{"formula": "fragmentation of surface-bound SiH₃SiH₂ into SiH₃ and SiH₂ adsorbates on NiSi(010) (Ni and Si in the terminating layer, unit cell edges b < a < c)", "xc": "harmonic transition-state theory on rev-vdW-DF2", "remark": "this method missed its lab check on barriers; further bonds break past the saddle", "base-10 logarithm of the forward reaction rate constant in s⁻¹ at 200 °C": 9.7, "base-10 logarithm of the forward reaction rate constant in s⁻¹ at 300 °C": 10.2, "base-10 logarithm of the forward reaction rate constant in s⁻¹ at 400 °C": 10.6}
{"formula": "reaction Ni(tmeda)(CH3)Cl* + H* → Ni(tmeda)Cl* + CH4* on Al-terminated Ni2Al3(10-11)", "case": "tmeda: tetramethylethylenediamine", "xc": "harmonic transition-state theory on rev-vdW-DF2", "remark": "this method missed its lab check on barriers; a bond is so stretched that an adsorbate may be little more than its pieces; the barrier may be far too high, as the path may not begin at the reactant's lowest pose; only an estimate, as no saddle converged; further bonds break past the saddle", "log₁₀(k1/s⁻¹), forward step, per site with θ = 1 for each adsorbed reactant, T = 200 °C": -13.6, "log₁₀(k1/s⁻¹), forward step, per site with θ = 1 for each adsorbed reactant, T = 300 °C": -8.8, "log₁₀(k1/s⁻¹), forward step, per site with θ = 1 for each adsorbed reactant, T = 400 °C": -5.4}
{"formula": "reaction Rh(EtCp)(chd)* → Rh(cyclo[CH2CHCHCHCHCH])(EtCp)* + H* on Rh(211) precovered with 7.9 NH per nm²", "case": "1.78 nm² cell, chd: 1,3-cyclohexadiene", "xc": "harmonic transition-state theory on RPBE//rev-vdW-DF2", "remark": "may be too fast, as any rise to the separated fragments isn't counted; the reactant is unbound in this method, so this means little", "base-10 logarithm of the forward reaction rate constant in s⁻¹ at 200 °C": -1.2, "base-10 logarithm of the forward reaction rate constant in s⁻¹ at 300 °C": 1.2, "base-10 logarithm of the forward reaction rate constant in s⁻¹ at 400 °C": 2.9}
{"formula": "the reaction CH3OH* → CH3* + OH* on Ir(111) precovered with 7.8 Cl per nm²", "case": "1.03 nm² cell", "xc": "harmonic transition-state theory on rev-vdW-DF2", "remark": "this method missed its lab check on clean surfaces' barriers; the layer rearranges into a higher form than its reference, and a lower one may exist; the search may have missed a lower arrangement of the layer; a lower path, on which other bonds change too, may exist", "base-10 logarithm of the forward reaction rate constant in s⁻¹ at 200 °C": -14.2, "base-10 logarithm of the forward reaction rate constant in s⁻¹ at 300 °C": -9.4, "base-10 logarithm of the forward reaction rate constant in s⁻¹ at 400 °C": -6.1, "log10 of the site-normalized backward rate constant in s⁻¹ at unit coverages, 300 °C": -4.6}
{"formula": "reaction Hf(cyclo[CCHCHCHCH])CpCl2* → HfCpCl2* + cyclo[CCHCHCHCH]* on Hf/N-terminated HfN(100)", "xc": "harmonic transition-state theory on optB88-vdW//rev-vdW-DF2", "remark": "the same calculation in rev-vdW-DF2 missed its lab check on barriers; the saddle is mainly another motion than the bond's breaking", "base-10 logarithm of the forward reaction rate constant in s⁻¹ at 200 °C": -0.4, "base-10 logarithm of the forward reaction rate constant in s⁻¹ at 300 °C": 1.9, "base-10 logarithm of the forward reaction rate constant in s⁻¹ at 400 °C": 3.5, "log10 of the site-normalized backward rate constant in s⁻¹ at unit coverages, 300 °C": 5.3}
{"formula": "decomposition of SiH₃CH₃* to SiH₂CH₃* + H* over silicon-terminated tetragonal MoSi₂(112) with preadsorbed iodine (5.6 atoms/nm²)", "case": "1.24 nm² surface supercell", "xc": "harmonic transition-state theory on r²SCAN+rVV10//rev-vdW-DF2", "remark": "the same calculation in rev-vdW-DF2 missed its lab check on clean surfaces' barriers; the surface itself rearranges; the barrier may be far too high, as the path may not begin at the reactant's lowest pose; the layer rearranges into a higher form than its reference, and a lower one may exist; the search may have missed a lower arrangement of the layer", "base-10 logarithm of the forward reaction rate constant in s⁻¹ at 200 °C": 2.1, "base-10 logarithm of the forward reaction rate constant in s⁻¹ at 300 °C": 3.9, "base-10 logarithm of the forward reaction rate constant in s⁻¹ at 400 °C": 5.1}
{"formula": "SiH₂Cl₂* → SiH₂Cl* + Cl* step on Si-terminated Mo₃Si(110) at a CO precoverage of 3.0 nm⁻²", "case": "1.35 nm² surface supercell", "xc": "harmonic transition-state theory on optB88-vdW//rev-vdW-DF2", "remark": "the same calculation in rev-vdW-DF2 missed its lab check on clean surfaces' barriers; an adsorbed state may be short-lived; it may split as it lands", "base-10 logarithm of the forward reaction rate constant in s⁻¹ at 200 °C": 8.9, "base-10 logarithm of the forward reaction rate constant in s⁻¹ at 300 °C": 9.6, "base-10 logarithm of the forward reaction rate constant in s⁻¹ at 400 °C": 10.0}
{"formula": "MoO₂(acac)2* → MoO(acac)2* + O* on Mo(110) with 14.3 Al/nm² preadsorbed", "case": "1.75 nm² cell, acac: acetylacetonate", "xc": "harmonic transition-state theory on RPBE//rev-vdW-DF2", "remark": "no saddle, as the path falls straight to the products; may be too fast, as any rise to the separated fragments isn't counted", "base-10 logarithm of the forward reaction rate constant in s⁻¹ at 200 °C": 13.0, "base-10 logarithm of the forward reaction rate constant in s⁻¹ at 300 °C": 13.1, "base-10 logarithm of the forward reaction rate constant in s⁻¹ at 400 °C": 13.1, "base-10 logarithm of the reactive sticking coefficient at 300 °C": 0.0}
{"formula": "reaction Ti(NH2)Cp2* → TiCp2(NH)* + H* on N/Ti-terminated TiN(100)", "xc": "harmonic transition-state theory on RPBE//rev-vdW-DF2", "base-10 logarithm of the forward reaction rate constant in s⁻¹ at 200 °C": 2.8, "base-10 logarithm of the forward reaction rate constant in s⁻¹ at 300 °C": 4.6, "base-10 logarithm of the forward reaction rate constant in s⁻¹ at 400 °C": 5.8, "log10 of the site-normalized backward rate constant in s⁻¹ at unit coverages, 300 °C": 6.3}
{"formula": "the reaction MoBr4* + H* → MoBr3* + HBr* on Si-terminated Mo5Si3(110)", "xc": "harmonic transition-state theory on optB88-vdW//rev-vdW-DF2", "remark": "the same calculation in rev-vdW-DF2 missed its lab check on barriers; the path's real top is probably higher; only an estimate, as no saddle converged", "log₁₀(k1/s⁻¹), forward step, per site with θ = 1 for each adsorbed reactant, T = 200 °C": -12.4, "log₁₀(k1/s⁻¹), forward step, per site with θ = 1 for each adsorbed reactant, T = 300 °C": -7.5, "log₁₀(k1/s⁻¹), forward step, per site with θ = 1 for each adsorbed reactant, T = 400 °C": -4.1, "log10 of the site-normalized backward rate constant in s⁻¹ at unit coverages, 300 °C": -9.3}
{"formula": "the reaction Ru(hfac)* + H* → Ru* + Hhfac* on Ru(0001)", "case": "Hhfac: hexafluoroacetylacetone (enol), hfac: hexafluoroacetylacetonate", "xc": "harmonic transition-state theory on r²SCAN+rVV10//rev-vdW-DF2", "remark": "the same calculation in rev-vdW-DF2 missed its lab check on barriers; the barrier may be far too high, as the path may not begin at the reactant's lowest pose; an earlier saddle may be higher", "log₁₀(k1/s⁻¹), forward step, per site with θ = 1 for each adsorbed reactant, T = 200 °C": -3.3, "log₁₀(k1/s⁻¹), forward step, per site with θ = 1 for each adsorbed reactant, T = 300 °C": -0.3, "log₁₀(k1/s⁻¹), forward step, per site with θ = 1 for each adsorbed reactant, T = 400 °C": 1.8, "log10 of the site-normalized backward rate constant in s⁻¹ at unit coverages, 300 °C": 4.7}
{"formula": "reaction HCl* → Cl* + H* on Al/Ir-terminated IrAl(110) precovered with 7.8 Cl per nm²", "case": "1.02 nm² surface supercell", "xc": "harmonic transition-state theory on optB88-vdW//rev-vdW-DF2", "remark": "the same calculation in rev-vdW-DF2 missed its lab check on clean surfaces' barriers; the barrier may be too high, as the path starts above the reactants' lowest state; the layer rearranges into a higher form than its reference, and a lower one may exist", "base-10 logarithm of the forward reaction rate constant in s⁻¹ at 200 °C": 2.8, "base-10 logarithm of the forward reaction rate constant in s⁻¹ at 300 °C": 4.3, "base-10 logarithm of the forward reaction rate constant in s⁻¹ at 400 °C": 5.3, "log10(reaction probability per collision from the gas) at 300 °C, site blocking by the layer ignored": -8.1}